DFT results

SnGe₃S₂Te₂ [#166] / DFT (PBEsol) / atomic volume 23.4 Å^3/atom